Simulation summary

CaPb3Ge2O8 (space group C2), +1% uniaxial strain along [010]
functional: HSE06
volume: 15.6 Å³/atom

Hf3Zr3GaBi2 (space group P-62m), +4.5% biaxial strain in the (11-20) plane
functional: MACE-MPA-0 (machine-learned potential)
volume: 23.5 Å³/atom